Simulation summary

We ran HSE06 on Hf6Fe2CoN6 (#69) and found that its magnetization M is 0.28 Bohr magnetons per atom.